| compound | case | method | remark | result |
|---|---|---|---|---|
| CH₃NCH₂ adsorbed on the Al/Sc termination of Al₃Sc(111) | - | RPBE//rev-vdW-DF2 | the same calculation in rev-vdW-DF2 missed its lab check on binding energies | harmonic ΔG_ads at 200 °C, 10 Pa 0.26 eV; harmonic ΔG_ads at 300 °C, 10 Pa 0.54 eV; harmonic ΔG_ads at 400 °C, 10 Pa 0.80 eV |
| the first transition state in the aqueous cleavage of the Si-Si bond of Si(OH)F2-SiH3 (a cluster model of silicon) by water | 3 further explicit waters, in pure water, associative path; at this point: Si-O forms and 2 H transfers | B3LYP-D4/C-PCM | - | Si–Si_LG distance (LG: leaving group) 2.355 Å; absolute value of the imaginary frequency 521 cm⁻¹; forming Si–O bond distance 1.810 Å; angle between the forming bond and the leaving-group bond 92 degrees |
| the 180° domain wall on (10-10) in wurtzite Zn0.833Mg0.167O | the zigzag inversion boundary IDB*, one random arrangement of 216 sites | HSE06 on r2SCAN+rVV10 geometries | not checked against measurements | EDW 139 mJ/m²; average Peierls-type barrier for one-step motion of a flat domain wall 224 mJ/m² |
| cyclo[C(CH2CH3)CH2CH2CH2CH] adsorbed on Al/Co-terminated CoAl(110) | - | RPBE//rev-vdW-DF2 | the same calculation in rev-vdW-DF2 missed its lab check | ΔE_ads (negative for stable adsorption) 0.40 eV; formation energy referenced to gas-phase CH₄ and H₂ 7.20 eV |
| gas-phase ion-pair formation e⁻ + AlH(OiPr) → Al(OiPr)⁺ + H⁻ + e⁻ | - | B2GP-PLYP-D3(BJ)//ωB97X-D3(BJ) | not checked against measurements | thermochemical reaction threshold ΔE(0 K) 9.35 eV |
| aqueous cleavage of the Si-O bond of SiF-O at a corner of the cage Si4O6, whose other corners bear H (a cluster model of SiO2) by HF2⁻ | +3 explicit H2O, 1 M etchant, associative route, 2nd alternative to the lowest route found | r2SCAN-D4/SMD//B3LYP-D4 | this method missed its lab check | Gibbs energy of activation at 25 °C taken as the largest increase from the reactants or any preceding minimum 30.2 kJ/mol |
| clean Si(001)-2×1, with its top layer of Sb | reaction Al (adatom) + Sb (top layer) → Al (top layer) + Sb (adatom) (incorporation of an adatom), 2.36 nm² cell | r2SCAN+rVV10 | - | Hirshfeld charge of the Al atom (as an adatom) 0.15 e; Hirshfeld charge of the Al atom (in the top layer) 0.13 e |
| intermediate formed when TiCl₄ undergoes gas-phase ligand exchange with Al(C₂H₅)₃ to yield Ti(C₂H₅)Cl₃ and Al(C₂H₅)₂Cl | 2S+1 = 1, both reactant-side and product-side bonds present | r2SCAN-D4//ωB97X-D3(BJ) | not checked against measurements | enthalpy relative to the separated reactants at 298 K -48.7 kJ/mol |